Calculated properties

isolated slab with 6 metal-atom layers built from bulk P21/c HfO2 in the (001) orientation, after adsorption of 1 HF per 26 Å² on each of the two surfaces by r²SCAN+rVV10 (remark: the same calculation in HSE06 missed its lab check; sensitive to the arrangement of H; the k-mesh can miss a band edge) -> IE from the bulk valence band edge (two-face mean) 7.87 eV
zinc-blende AlP (space group #216), hydrogen at an interstitial site, net charge +1 e by HSE06 (partly with r²SCAN force constants) + T-matrix (remark: not checked against measurements; the defect's scattering is probably a little low; a weak resonance can come from the cell's size; rough, as an atom is too loosely held to be harmonic) -> resonance frequency for phonon scattering 2.0 THz
bond scission of adsorbed Ta(CH3)Cl2 that gives TaCl2* and CH3* on the Al-terminated (110) surface of Al3Ta by rev-vdW-DF2 -> Ta-C separation at the saddle point for the dissociating bond 3.99 Å, abs(ν_imag) at the TS, rigid slab 34 cm⁻¹, net adsorbate charge at the transition state from Bader analysis -1.55 e, ZPVE correction to the forward barrier height -0.03 eV
N vacancy close to the Si3N4/GaN interface for the two polar orientations of GaN, GaN (0001) Ga-face against Si3N4, interface 1, 1.4 Å into GaN, site bonded to 4 Ga by r2SCAN (remark: one site in one model; the same calculation in HSE06 missed its lab check) -> disproportionation energy U_eff for 2 D^q → D^(q+1) + D^(q−1), q = +2 -0.08 eV, disproportionation energy U_eff for 2 D^q → D^(q+1) + D^(q−1), q = +1 2.50 eV, disproportionation energy U_eff for 2 D^q → D^(q+1) + D^(q−1), q = 0 0.26 eV
detachment of acac from SiH2 in SiH2OC(CH3)(CHC(CH3)(O))* on Mo(321), with both fragments remaining adsorbed, acac: acetylacetonate by optB88-vdW//rev-vdW-DF2 (remark: the same calculation in rev-vdW-DF2 missed its lab check) -> Ea from the adsorbed reactant 0.52 eV
monoclinic HfO2(001) between Ti3AlC(001) electrodes, added Al atom (bonded to 4 O at 1.77 to 1.82 Å; 2.8 Å into the monoclinic HfO2(001) from the electrode's outer plane) at Al on Hf's site (2.8 Å into the monoclinic HfO2(001) from the electrode's outer plane) in a stack by r2SCAN (remark: one small model of the interface; the stack's own moments are left out) -> net atomic charge of Al from Bader analysis of the ground state 2.58 e, number of electrons gained by the core-ionized atom in bands within ~1 eV of EF 0.04
SiC (space group #186), cleavage on the (0001) plane, 4H structure, cleavage across a 1.89 Å interplanar gap, exposing silicon on one face and carbon on the other by r2SCAN -> decohesion energy without relaxation at a separation of 1.05 Å beyond the equilibrium interplanar spacing 4.962 J m-2, decohesion energy without relaxation at a separation of 1.4 Å beyond the equilibrium interplanar spacing 6.236 J m-2, decohesion energy without relaxation at a separation of 1.9 Å beyond the equilibrium interplanar spacing 6.994 J m-2, decohesion energy without relaxation at a separation of 2.6 Å beyond the equilibrium interplanar spacing 7.344 J m-2, decohesion energy without relaxation at a separation of 3.6 Å beyond the equilibrium interplanar spacing 7.470 J m-2
wurtzite AlN with O on 6.25% of the anion sites and compensating vacancies on 2.08% of the cation sites, (0001) film at 0% biaxial strain, Al47N45O3 cell by LDA (remark: the same calculation in r2SCAN+rVV10 missed its lab check) -> ε∞,⊥ 4.34, optical dielectric constant along the c-axis 4.54